(100) face of germanium in the 2×1 reconstruction, with each dimer passivated by one OH and one H and OH confined to one side of the row, etch step (*Ge)2(*GeH)Ge(OH) + H2O(g) + H2O(g) → (*Ge)(*GeH)Ge(OH)2 + *GeH + H2O(g) (H2O breaking the Ge-Ge back bond, with a second H2O as the proton's relay), reacting Ge with initial Ge–O 1.80 Å and Ge–Ge 2.44, 2.45, 2.52 Å, 2.45 Å bond cleaved, 1.28 nm² supercell
functional: RPBE//r2SCAN+rVV10
remark: not checked against measurements
energy of co-adsorption of both molecules prior to reaction (exothermic negative): -0.53 eV
net energy change from isolated reactants to isolated products: 0.70 eV
ΔE (separated reactants → adsorbed products): 0.71 eV
desorption energy E_des of the volatile product: -0.01 eV

(10-10) surface of β-Si3N4 terminated by NH2 (4.5 nm⁻²) and NH (4.5 nm⁻²), etch step (*N)3Si(OH) + H2O(g) + H2O(g) → (*N)2Si(OH)2 + *NH + H2O(g) (H2O breaking the Si-N back bond, with a second H2O as the proton's relay), cell area 1.32 nm²
functional: RPBE//r2SCAN+rVV10
remark: not checked against measurements
energy of co-adsorption of both molecules prior to reaction (exothermic negative): -0.49 eV
net energy change from isolated reactants to isolated products: 0.72 eV
ΔE_rxn (separated reactants → separated products, best site found): 0.09 eV
ΔE (separated reactants → adsorbed products): 0.77 eV

hydroxylated bixbyite In2O3(111), with 3.4 bridging OH per nm², etch step *In + *OH + HF(g) + HF(g) → *In-F + HF(g) + H2O(g) (HF turning OH into H2O, with a second HF as the proton's relay), 1.78 nm² cell
functional: r2SCAN+rVV10
remark: not checked against measurements
energy of co-adsorption of both molecules prior to reaction (exothermic negative): -1.15 eV
net energy change from isolated reactants to isolated products: -0.41 eV
ΔE (separated reactants → adsorbed products): -2.44 eV

MgO(111) hydroxylated with 13.1 bridging OH nm⁻², etch step *Mg + *OH + HF(g) + NH3(g) → *Mg-F + H2O(g) + NH3(g) (HF turning OH into H2O, with NH3 as the proton's relay), cell area 0.91 nm²
functional: rev-vdW-DF2//r2SCAN+rVV10
remark: not checked against measurements
energy of co-adsorption of both molecules prior to reaction (exothermic negative): -1.14 eV
ΔE_rxn (separated reactants → separated products, best site found): -0.92 eV

AlN(0001) with 0.75 ML OH and 0.25 ML H2O on the top-layer Al sites, etch step *Al + *OH + HCl(g) + H2O(g) → *Al-Cl + H2O(g) + H2O(g) (HCl turning OH into H2O, with H2O as the proton's relay), cell area 1.00 nm²
functional: HSE06-D3(BJ)//r2SCAN+rVV10
remark: not checked against measurements; the polar slab has an unscreened field; the surface is metastable, as it has a lower form
energy of co-adsorption of both molecules prior to reaction (exothermic negative): -0.98 eV

a-SiO2 with 2.1 OSiMe3/nm² and 2.1 OH/nm², etch step (*O)3Si(OSi(CH3)3) + HF(g) + NH3(g) → (*O)3SiF + NH3(g) + Si(CH3)3(OH)(g) (HF replacing OSi(CH3)3, with NH3 as the proton's relay), Si site with initial Si-O bond lengths of 1.59, 1.61, 1.65 and 1.65 Å, cleavage of the 1.59 Å bond, 1.45 nm² surface cell
functional: HSE06-D3(BJ)//r2SCAN+rVV10
remark: not checked against measurements; one patch of a glass that a learned potential made; one site of one small amorphous model
energy of co-adsorption of both molecules prior to reaction (exothermic negative): -1.41 eV
net energy change from isolated reactants to isolated products: 0.19 eV
ΔE (separated reactants → adsorbed products): -0.59 eV
total desorption energy of the two gaseous products: 0.79 eV

amorphous Si2N2O surface with 1.7 NH2/nm², 3.4 OH/nm² and 3.4 NH/nm², etch step (*N)(*O)2Si(OH) + H2O(g) + H2O(g) → (*O)2Si(OH)2 + *NH + H2O(g) (H2O breaking the Si-N back bond, with a second H2O as the proton's relay), reacting Si initially has nearest neighbors O at 1.62, 1.63 and 1.63 Å and N at 1.71 Å and loses its bond to the one at 1.71 Å, 1.18 nm² cell
functional: RPBE//r2SCAN+rVV10
remark: not checked against measurements; one patch of a glass that a learned potential made; one site of one small amorphous model; the surface is metastable, as it has a lower form
energy of co-adsorption of both molecules prior to reaction (exothermic negative): -0.51 eV
ΔE_rxn (separated reactants → separated products, best site found): 0.44 eV

GaN(0001), with NH2 on three in four of the top Ga atoms and NH3 on the rest, etch step *Ga + *NH2 + HCl(g) + H2O(g) → *Ga-Cl + H2O(g) + NH3(g) (HCl turning NH2 into NH3, with H2O as the proton's relay), 1.05 nm² cell
functional: RPBE//r2SCAN+rVV10
remark: not checked against measurements; the polar slab has an unscreened field
E_ads of both molecules together before reaction (negative if bound): -0.25 eV
energy of reaction between the separated reactants and the separated products: -1.27 eV
ΔE_rxn (separated reactants → adsorbed products, before desorption): -1.27 eV
total desorption energy of both gaseous products: 0.00 eV

noncrystalline Ta2O5 surface with 4.7 OH per 100 Å², etch step *Ta + *OH + HCl(g) + H2O(g) → *Ta-Cl + H2O(g) + H2O(g) (HCl turning OH into H2O, with H2O as the proton's relay), site Ta initially bonded to O at 1.90, 1.90, 1.90, 2.04, 2.09 and 2.10 Å, 1.27 nm² cell
functional: r2SCAN+rVV10
remark: not checked against measurements; one patch of a glass that a learned potential made; the surface is metastable, as it has a lower form
energy of co-adsorption of both molecules prior to reaction (exothermic negative): -1.24 eV
net energy change from isolated reactants to isolated products: 0.77 eV
ΔE_rxn (separated reactants → separated products, best site found): -0.42 eV
ΔE (separated reactants → adsorbed products): -1.21 eV

Br-terminated Si(100)-(2×1) (one Br per dimer atom), etch step (*Si)2(*SiBr)SiBr + H2O(g) + H2O(g) → (*Si)2(*SiBr)Si(OH) + HBr(g) + H2O(g) (H2O replacing Br, with a second H2O as the proton's relay), cell area 1.18 nm²
functional: r2SCAN+rVV10
remark: not checked against measurements
energy of co-adsorption of both molecules prior to reaction (exothermic negative): -0.63 eV
net energy change from isolated reactants to isolated products: 0.12 eV
ΔE (separated reactants → adsorbed products): -0.72 eV
total desorption energy of the two gaseous products: 0.84 eV